Relaxed structures from a DFT study of interstitial W in Ta2O5 (C2/c)

They can include metastable forms and reference structures, such as a clean host or a free molecule. Learned potentials proposed many of the starting structures, and made any amorphous part.

A periodic cell (O50Ta20W, charge +2), relaxed in r2SCAN with forces of up to 0.25 eV/Å left:
71
Lattice="6.4114 -7.3006 0.0282 -7.7548 -2.4335 5.341 -5.068 -7.3006 -5.3974" pbc="T T T"
Ta -0.816 -13.518 -4.037
Ta -3.613 -10.945 -3.971
O -5.432 -6.917 -4.027
Ta -3.69 -6.157 -3.913
O -1.814 -15.017 -3.352
O -1.757 -10.109 -3.37
O 2.027 -11.815 -2.858
O -4.28 -9.465 -2.861
O -7.177 -10.049 -2.559
O -0.769 -12.471 -2.521
O -0.774 -7.579 -2.546
O -3.249 -11.805 -2.048
O 3.116 -9.379 -1.951
O -3.311 -6.944 -2.002
Ta -4.157 -13.389 -1.417
O -6.017 -12.649 -1.423
Ta -1.428 -10.931 -1.42
Ta -7.835 -8.568 -1.446
O -6.082 -7.822 -1.367
Ta -1.443 -6.068 -1.444
O 0.347 -10.234 -1.291
Ta -4.298 -8.513 -1.277
O 0.329 -5.365 -1.31
Ta 2.122 -10.912 -1.155
Ta 2.103 -6.045 -1.179
O -2.449 -14.265 -0.722
O -8.846 -11.857 -0.722
O -2.453 -9.387 -0.702
O -2.46 -4.528 -0.699
O 3.967 -6.958 -0.647
O -4.903 -14.983 -0.304
O -4.958 -10.033 -0.166
O -4.974 -5.179 -0.186
O 1.46 -2.74 -0.167
O 1.463 -7.617 -0.144
O -1.58 -11.91 0.146
O -7.802 -9.495 0.146
O -1.45 -7.024 0.144
O -7.827 -14.382 0.2
O -1.436 -2.191 0.171
W -6.056 -13.575 0.517
O -10.34 -10.14 0.645
O -4.141 -12.628 0.741
O -3.961 -7.678 0.679
O 2.486 -5.238 0.715
O -3.951 -2.826 0.685
Ta -8.578 -10.952 1.218
Ta -2.094 -8.51 1.234
O -6.709 -11.806 1.326
O -0.357 -9.301 1.326
O -6.778 -6.828 1.323
Ta -8.536 -6.13 1.251
Ta -2.069 -3.716 1.265
Ta 1.408 -8.594 1.421
Ta -4.993 -6.132 1.399
O -0.305 -4.409 1.362
Ta -4.917 -10.799 1.497
O -3.135 -10.093 1.992
O -9.595 -7.66 1.963
O -3.13 -5.249 1.964
O 0.743 -7.041 2.435
O -5.724 -9.437 2.532
O -5.628 -4.62 2.505
O -2.094 -7.616 2.849
O -8.552 -5.144 2.799
O -4.634 -6.991 3.352
O -4.629 -2.105 3.357
Ta -2.79 -6.061 3.858
Ta -2.776 -10.954 3.984
O -1.002 -10.25 4.039
Ta -5.643 -3.651 4.075
